Computed values

1. MgInBi [Pnma, #62]: PBEsol atomic volume 28 A^3/atom
2. SrCa3Pt2Pd [R3m]: PET-OMat-S (machine-learned potential) atomic volume 26 A^3/atom